First-principles data

| Crystal | Symmetry | Theory | Dimensionless Fröhlich hole–LO-phonon coupling strength | Fröhlich α for electrons |
|---|---|---|---|---|
| wurtz-stannite GaCd2AgS4 | - | r2SCAN meta-GGA | 1.4 | 0.52 |
| Al11O15N | P1 | r2SCAN meta-GGA | 5.3 | 1.5 |
| half-Heusler SnPtTi | F-43m, No. 216 | r2SCAN meta-GGA | 0.33 | 0.23 |
| monoclinic ferroelectric tin hypothiodiphosphate | - | r2SCAN meta-GGA | 2.9 | 2.4 |
| ZnCaSrAs2 | Cmc21, No. 36 | r2SCAN meta-GGA | 0.76 | 0.71 |
| BeBr2 | Ibam | r2SCAN meta-GGA | 2.1 | 0.85 |
| wolframite indium niobate | - | r2SCAN meta-GGA | 3.2 | 2.4 |
| ordered Cd0.75Zn0.25Se | P-43m, No. 215 | r2SCAN meta-GGA | 1.0 | 0.38 |
| HgRb2S2 | Pbcm, No. 57 | r2SCAN meta-GGA | 8.7 | 3.3 |
| GaY3O6 | Cmc21, No. 36 | r2SCAN meta-GGA | 4.8 | 1.8 |
| ordered GaSb0.125As0.875 | F-43m, No. 216 | r2SCAN meta-GGA | 0.12 | 0.044 |
| ordered Sc0.125Ga0.875N | Cm, No. 8 | r2SCAN meta-GGA | 1.3 | 0.46 |
| chalcopyrite zinc tin phosphide | - | r2SCAN meta-GGA | 0.20 | 0.096 |
| ordered Ga0.875Al0.125Sb | F-43m, No. 216 | r2SCAN meta-GGA | 0.057 | 0.020 |
| zinc-blende Ge0.5Si0.5 | - | r2SCAN meta-GGA | 0.00044 | 0.00045 |
| gallium antimonide (GaSb) | - | r2SCAN meta-GGA | 0.049 | 0.016 |
| Tm3NdS6 | P21/m, No. 11 | r2SCAN meta-GGA | 1.6 | 1.5 |
| Hf3Lu4O12 | P-1, No. 2 | r2SCAN meta-GGA | 6.1 | 3.1 |
| B4 magnesium selenide | - | r2SCAN meta-GGA | 1.7 | 0.71 |
| Zn2SnSiAs4 | I-4 | r2SCAN meta-GGA | 0.15 | 0.067 |
| chalcopyrite magnesium germanium phosphide | - | r2SCAN meta-GGA | 0.27 | 0.26 |
| wurtzite-derived cadmium germanium nitride | - | r2SCAN meta-GGA | 1.5 | 0.42 |
| ordered W0.875Mo0.125Se2 | P-6m2, No. 187 | r2SCAN meta-GGA | 0.020 | 0.019 |
| Ba3TeSe2 | Immm, No. 71 | r2SCAN meta-GGA | 2.5 | 2.1 |